Formula & Space group & Case & experiment & Method & Remark & Result \\
\hline
tetragonal Pd$_6$AuLi & P4/mmm & - & - & PBEsol & - & elastic constant C$_{33}$ 203.9 GPa; elastic constant C$_{44}$ 77.07 GPa; Hill-averaged Poisson ratio 0.357; longitudinal sound velocity v$_l$ (polycrystalline) 4.453 km/s; transverse elastic wave velocity in the polycrystal 2.097 km/s; Debye characteristic temperature from elastic data 288.0 K \\
SrSi4O9 & P-6c2 & on the lattice of BaSi4O9 & - & M05-2X & - & computed minimum direct band gap 9.342 eV \\
cubic Cs$_2$LiAlH$_6$ & Fm-3m & - & - & TASK & - & harmonic average of the effective mass of holes over crystal directions 1.067 m_0; median photon energy of the optical transitions 9.703 eV \\
orthorhombic Na$_2$CuSbS$_4$ & Pmm2 & - & - & HSE06 & - & largest on-site spin moment 0.494 μB \\
hexagonal KBaAs & P-62m & - & - & PBEsol & - & computed minimum direct band gap 0.489 eV \\
orthorhombic SrCaSe$_4$ & Cmmm & - & - & r²SCAN & doubtful: it includes the strain energy of another functional's geometry & energy difference ΔE with respect to the C2/m ordered configuration -3.524 meV/atom \\
orthorhombic CoC$_4$N$_2$H$_4$F$_2$ & Cmmm & - & - & rVV10 & not the ground state & magnetic moment 0.23 μ_B/atom \\
orthorhombic ZrMo$_3$S$_8$ & Imm2 & under biaxial strain of -1% in the (010) plane & - & rev-vdW-DF2 & doubtful: the average over energy may be far from the value at the Fermi level itself, and can even change the other way & density of electronic states g(E) within roughly 0.4 eV on either side of the Fermi level 0.308 states/eV per atom \\
tetragonal LaCoSn$_6$ & P4/mmm & at 0.5 gigapascals & - & r²SCAN & - & dilatation ΔV/V -0.791 % \\
rock-salt TlCl & Fm-3m & +1% biaxial strain in the (110) plane & unstrained TlCl (CsCl structure, Pm-3m): smallest direct gap = 3.41 eV (4.2 K, X6+ to X6-) & DD-r2SCANH & - & computed minimum direct band gap 3.674 eV \\
W3Ta2NbAl2 & Pm & - & - & optPBE-vdW & - & mean atomic volume 16.6 Å3/atom \\
rhombohedral NiF$_3$ & R-3 & - & - & LDA & - & computed E$_g$ 0.21 eV \\
Cd$_2$SeTe & - & two-dimensional (2D) nanosheet & - & PBEsol & - & mean nearest-neighbor separation 2.793 Å; thickness excluding van der Waals radii 3.486 Å; unit cell dimension a 3.970 Å; Cd-site bond distance averaged over the first neighbor shell 2.815 Å \\
monoclinic MnReB$_8$ & P2/m & keeping the MnFeB$_8$ lattice & - & r²SCAN & - & density of electronic states g(E) within roughly 0.2 eV on either side of the Fermi level 0.173 states/eV per atom; electron spin polarization in an energy window around E$_F$ -20.12 %; modulus of rigidity (Hill average) 278.4 GPa; VRH-averaged elastic modulus E 677.8 GPa; largest on-site spin moment 0.609 μB; Hill-averaged Poisson ratio 0.217 \\
tetragonal Li$_2$InGaS$_4$ & I-42m & - & - & HSE06 & - & threshold energy for strong absorption (10 per micrometer) 4.273 eV; optical reflectance for 589 nm light 14.74 %; n(589 nm) 2.246; extinction coefficient k at 589 nm 0.000; n(193 nm) 2.570; extinction coefficient k at 193 nm 1.097 \\
tetragonal Sc$_2$ZrCo$_3$ & P4/mmm & - & - & PBEsol & - & elastic constant C$_{11}$ 223.1 GPa; elastic constant C$_{12}$ 98.37 GPa; elastic constant C$_{13}$ 81.14 GPa; elastic constant C$_{33}$ 224.6 GPa; elastic constant C$_{44}$ 54.11 GPa; Hill-averaged Poisson ratio 0.303 \\